First-principles data

alpha-Al2O3 in R-3c, C on Al's site next to Mg on Al's site, charge +2, spin 1, about C1 symmetry, nucleus: O with 2 Al at 1.85 to 1.90 Å and 1 Mg at 1.97 Å, with the most spin by r2SCAN on HSE06 geometries → ¹⁷O C_Q -12.2 MHz, net spin within the atom's Voronoi cell 0.742 electrons